Calculated properties

Si2H6 on hydroxylated w-ZnO(0001) with 5.6 bridge-bonded OH per nm², coverage 0.92 per nm², intact by RPBE-D3//r2SCAN+rVV10 (remark: not checked against measurements; the slab has an unscreened polarization field; at best metastable, as a reacted form is lower in r2SCAN+rVV10; a bond of the surface opens) => adsorption energy (negative if bound) -0.86 eV
Ti_4 on clean GaN(10-10), lowest form found, unreacted with the surface by DFT-PBEsol (remark: the same calculation in r2SCAN+rVV10 missed its lab check; the intact adatom is only metastable; rests on an intact structure that is metastable against reacting with the surface; the flat form isn't level) => cluster binding energy per atom vs. separated adatoms on the surface (positive = bound) 0.15 eV, reaction energy for cluster(N) → cluster(N−1) + isolated adatom, all adsorbed 0.13 eV